First-principles data

[r2SCAN+DMFT on the frontier bands at 600 K, paramagnetic] MgO4Ti2 in I4_1/a, No. 88, bands: r2scan, kelvin: 600: calculated paramagnetic-state energy gap from dynamical mean-field theory applied to the frontier bands = 1.8 eV, frontier-band DMFT long-time local moment = 1 μ_B